Calculated properties

Al(CH3CH(CH2)CH3)2(CH3CH(CH3)O) adsorbed on Al-terminated Al3Ti(110); rev-vdW-DF2 (remark: some starts fell apart, so it may be short-lived); C-O bond length of the adsorbed species 1.46 angstrom